Calculated properties

With r2SCAN, we obtain for Sc2NbO5 (space group P21/c) a net magnetic moment of 0.00 μB/atom.

Calculations on rhombohedral Li3CaCuTe3 (space group R3m) with HSE06 yield a calculated band gap of 2.55 eV.